At the r2SCAN level, Ca2MgCoRh [C2/c] (remark: doubtful: the cell and its end members may not have kept one structure) shows an E_mix (ref. Ca2MgRh2 and Ca2MgCo2, both Immm) of -20.68 meV/atom.
According to PBEsol, Ca4Mg2Co3Rh [C2] has an E_mix (ref. Ca2MgRh2 and Ca2MgCo2, both Immm) of -1.877 meV/atom, a ν (Hill average) of 0.320, a longitudinal wave velocity of the polycrystalline aggregate of 4.759 km/s, a polycrystalline transverse sound velocity of 2.450 km/s and an elastic Debye temperature θ_D of 299.7 K.
At the HISS level, Ca4Mg2CoRh3 [C2] (remark: doubtful) shows an E_mix (ref. Ca2MgRh2 and Ca2MgCo2, both Immm) of -40.77 meV/atom.